Computed values

[LAK] Hf₂ZrTiO₈ (Pmmm, #47): mean atomic volume = 12 Å³ per atom